Calculated properties

- ordered In<sub>0.75</sub>Ga<sub>0.25</sub>Se, nanosheet: r2SCAN+D3(BJ) (remark: doubtful) ionization potential (IP) 6.25 eV
- C16 Zr<sub>2</sub>Fe: r²SCAN E<sub>f</sub> 0.03 eV/atom